Calculated properties

Ta4Nb3Co6 in R-3m by r²SCAN → ωp 2.53 eV, root-mean-square Fermi velocity 1.96 ×10⁵ m/s, ρ·λ 16.2 ×10⁻¹⁶ Ω m², min. plasma freq. 2.33 eV, maximum plasma frequency 2.63 eV, ρλ along the most favorable axis 15.1 ×10⁻¹⁶ Ω m²
(NH4)2(N2H6)(SO4)2 in P-1 by r²SCAN+rVV10 → E_hull 45 meV/atom, cohesion energy 3.77 eV per atom, mass density 1.98 g cm⁻³